We ran PBEsol on Ca4AsSeSCl (I-4m2, No. 119) (under uniaxial strain of +0.5% in the [100] direction) (remark: doubtful) and found that its average high-frequency dielectric constant is 6.169 and its polarization-averaged long-wavelength refractive index is 2.484.

When In2Al3P4As (Imm2, No. 44) is calculated with r2SCAN, the average high-frequency dielectric constant is 8.421 and the polarization-averaged long-wavelength refractive index is 2.902.

When Cs2TeF4Cl2 (I4/mmm, No. 139) is calculated with r2SCAN, the average high-frequency dielectric constant is 2.309, the polarization-averaged long-wavelength refractive index is 1.520 and the Δn (n_e − n_o) is 0.157.

When Ca2CdAsSb (Cmc21, No. 36) (at the lattice parameters of Ca2MgAsSb) is calculated with r2SCAN (remark: doubtful), the average high-frequency dielectric constant is 9.910 and the polarization-averaged long-wavelength refractive index is 3.148.